Ni on Rh(110) in pseudomorphic registry, 1 ML thick by r²SCAN+rVV10 (remark: the slab's magnetism may be an artefact) → Φ 4.50 eV, shortest adlayer–Rh(substrate) interatomic distance, first adlayer 2.46 Å, atoms-in-molecules (AIM) charge per atom of the first layer 0.19 e, absolute Hirshfeld spin moment per atom of the top layer 1.05 Bohr magnetons, d-band center of the top layer relative to the Fermi level -1.71 eV
a-InZnO (In:Zn = 1:3), O atom (bonded to 1 In and 3 Zn; to 2 In and 2 Zn without the defect; 2.42 Å from the defect) at an O vacancy (charge 0; the missing O was bonded to 1 In and 3 Zn; nearest metals In at 1.7 Å, Zn at 1.8 Å, Zn at 1.9 Å, Zn at 2.3 Å and Zn at 3.4 Å) by r2SCAN (remark: such values missed their lab check; a learned potential made the glass) → nuclear quadrupole coupling constant C_Q of ¹⁷O -1.16 MHz, asymmetry ηQ of the quadrupole coupling tensor 0.67
otherwise hydrogen-covered silicon (001)-(2×1) surface with SB steps in the rebonded configuration, reaction Si2H6(g) → Si2H5* + H* (dissociative adsorption; Si2H5 goes to the Ge atom and H to the Si atom) at two neighbouring rebonded atoms at a step's foot (bare Si and bare Ge), 4.73 nm² slab cell by RPBE//r²SCAN+rVV10 (remark: r2SCAN+rVV10 missed its lab check on barriers) → forward reaction barrier from the adsorbed state -0.04 eV, transition-state energy relative to the separated reactants -0.03 eV, energy barrier of the reverse step 1.68 eV, energetic span of the reaction path (largest rise from any state to a later one) 0.01 eV
Si(100)-(2×1) with every dimer capped by one NH2 and one H, the NH2 groups aligned on one side of the row, B atom (bonded to 3 Cl, and to N of the surface) of intact adsorbed BCl3, adsorbed at an areal density of 0.85/nm² by HSE06 ΔSCF on r²SCAN+rVV10 geometries (remark: its lab check passed, but had no case like this) → B 1s core ionization energy (relative to the vacuum level of the surface with no adsorbate, calibrated using one experimental peak) 196.81 eV